Simulation summary

compound & space group & system & method & result \\
\hline
C$_{14}$H$_{12}$N$_2$S$_4$ & P$\bar{1}$ & at 2 GPa & HSE06+D3 & V/N 10.2 A^3/atom \\
NbP$_6$O$_{12}$ & R$\bar{3}$ & +1.2% biaxial strain in the (0001) plane & rev-vdW-DF2 & mean density of states in a window of roughly ±0.4 eV centred on E$_F$ 0.279 states/eV per atom; strain energy 0.125 meV/atom; avg. in-plane stress (+ = tension) 0.427 GPa \\